Simulation summary

InRuCoNb (F-43m)
functional: r2SCAN + SOC
local orbital moment on Ru for spin quantisation along the c axis: 0.012 Bohr magnetons
Ru orbital moment for magnetization along the a axis: 0.011 Bohr magnetons

Fe2ScB2C (I4/mmm)
functional: r2SCAN + SOC
local orbital moment on Fe for spin quantisation along the c axis: 0.037 Bohr magnetons
Fe orbital moment for magnetization along the a axis: 0.042 Bohr magnetons

GaFeZr (Imma)
functional: r2SCAN + SOC
Zr orbital magnetic moment (spin quantization axis along b): -0.024 Bohr magnetons
Ga orbital magnetic moment (spin quantization axis along b): -0.002 Bohr magnetons
Zr orbital moment for magnetization along the a axis: -0.026 Bohr magnetons
Ga orbital moment for magnetization along the a axis: -0.002 Bohr magnetons

MnSe2Br (C2/m)
functional: r2SCAN + SOC
μ_orb of Mn (spins ∥ [1 0.27 0.95]): 0.034 Bohr magnetons
μ_orb of Br (spins ∥ [1 0.27 0.95]): -0.006 Bohr magnetons
μ_orb of Mn (spins ∥ [−0.03 1 0]): 0.033 Bohr magnetons
μ_orb of Br (spins ∥ [−0.03 1 0]): -0.005 Bohr magnetons